DFT-r2SCAN gives NbCrMnGa [F-43m] a NN Cr–Ga separation of 2.62 angstrom, a NN Mn–Ga separation of 2.62 angstrom and a NN Nb–Cr separation of 2.62 angstrom.
DFT-r2SCAN predicts that monoclinic LaAsP [P2₁/c, No. 14] has a hole mass 23° off [101] of 0.39 m_0, a hole effective mass along b of 0.42 m_0 and a hole mass 25° off [10−1] of 4.9 m_0.
DFT-r2SCAN gives Ca2Pd6ZnB [R-3m] an ε″ (interband, 0.5 eV) of 34, an ε″ (interband, 0.75 eV) of 16, an ε″ (interband, 1 eV) of 20, an ε″ (interband, 1.25 eV) of 22, an ε″ (interband, 1.5 eV) of 24 and an ε″ (interband, 2 eV) of 26.
r2SCAN+rVV10 gives Cd5TeSe4 [P3m1] an elastic constant C11 of 70.4 GPa, an elastic constant C12 of 44.2 GPa, an elastic constant C13 of 37.5 GPa, an elastic constant C33 of 80.2 GPa, an elastic constant C44 of 11.6 GPa and an elastic constant C14 of -0.6 GPa.
DFT-r2SCAN gives monoclinic BaHfH₆ [P2/c, No. 13] a Ba 5p PDOS per atom integrated over occupied states of 6.0, an occupied Ba 5p band center relative to the valence band maximum of -11.32 eV, a Hf 5d PDOS per atom integrated over occupied states of 2.8, an occupied Hf 5d band center relative to the valence band maximum of -1.49 eV, a H 1s PDOS per atom integrated over occupied states of 1.3 and an occupied H 1s band center relative to the valence band maximum of -1.83 eV.
r2SCAN+rVV10 predicts that tetragonal Li₂InGaTe₄ [I-4, No. 82] has an energy above the convex hull of 1 meV per atom, a cohesive energy of the solid of 3.10 eV/atom, a volumetric mass density of 4.74 g/cc and an energy of formation including the spin-orbit interaction of -0.724 eV/atom.
r2SCAN+rVV10 shifted to the HSE06 gap predicts that tetragonal NaLi₂VSe₄ [I-42m, No. 121] has a calculated offset of the absorption onset above the band gap of 0.28 eV, a direct absorption edge (α = 10 μm⁻¹) of 2.27 eV, a direct absorption coefficient at 589 nm of 0.00 per μm and a theoretical maximum power conversion efficiency of a 0.5 μm thick solar cell from direct absorption of 16.1 %.
DFT-r2SCAN predicts that hexagonal Hf₆PtBi₂ [P-62m, No. 189] has a Hf 5d PDOS per atom integrated over occupied states of 3.1, an occupied Hf 5d band centre relative to EF of -2.07 eV, a Pt 5d PDOS per atom integrated over occupied states of 8.7, an occupied Pt 5d band centre relative to EF of -4.70 eV, a Bi 6s PDOS per atom integrated over occupied states of 1.5 and an occupied Bi 6s band centre relative to EF of -12.16 eV.
DFT-r2SCAN gives Ba2CuZn6Ga [R-3m] a ΔEf of -0.24 eV/atom.
DFT-r2SCAN gives orthorhombic Ca₂ZnWN₄ [Pmn2₁, No. 31] a Zn 3d PDOS per atom integrated over occupied states of 10, an occupied Zn 3d band center relative to the valence band maximum of -5.45 eV, a W 5d PDOS per atom integrated over occupied states of 3.6, an occupied W 5d band center relative to the valence band maximum of -3.23 eV, a N 2p PDOS per atom integrated over occupied states of 4.5 and an occupied N 2p band center relative to the valence band maximum of -1.93 eV.
DFT-r2SCAN predicts that SrPtAl [Pnma] has a N(EF) with SOC of 0.49 per eV per atom.
DFT-r2SCAN gives AgScCr2O8 [I-4m2] a calculated min. direct gap of 0.82 eV.
r2SCAN+U gives triclinic manganese trifluoride [P-1, No. 2] a Curie transition temperature of 180 K, a TMF of 263 K, a paramagnetic Curie–Weiss temperature of 263 K, a spin-wave bandwidth of 68 meV, a spin-wave stiffness constant D of 70 meV Å² and an exchange stiffness of 2.2 pJ/m. In experiments on MnF3 (C2/c), the Curie-Weiss temperature is 8 K (Curie-Weiss fit above about 50 K, magnetic susceptibility).
r2SCAN+rVV10 shifted to the HSE06 gap predicts that triclinic SbI₂F₆ [P-1, No. 2] has a refractive index extrapolated to infinite wavelength of 2.02, an optical dielectric constant of 4.08, a n(589 nm) of 2.40, a long-wavelength Δn of 0.691, a birefringence value (Δn) at λ = 589 nm of 1.401 and a direct absorption edge (α = 1 μm⁻¹) of 1.30 eV.
r2SCAN shifted to the HSE06 gap+SOC gives orthorhombic Ra₃PbS₄ [Pmmm, No. 47] a refractive index extrapolated to infinite wavelength of 2.43, an optical dielectric constant of 5.89, a n(589 nm) of 2.77, a long-wavelength Δn of 0.126, a birefringence value (Δn) at λ = 589 nm of 0.435 and a direct absorption edge (α = 1 μm⁻¹) of 2.31 eV.
DFT-r2SCAN predicts that orthorhombic Mg₈In₂Ga [Immm, No. 71] has an In 5s PDOS per atom integrated over occupied states of 1.6, an occupied In 5s band centre relative to EF of -6.01 eV, an In 5p PDOS per atom integrated over occupied states of 3.9, an occupied In 5p band centre relative to EF of -2.59 eV, a Ga 4s PDOS per atom integrated over occupied states of 1.6 and an occupied Ga 4s band centre relative to EF of -6.63 eV.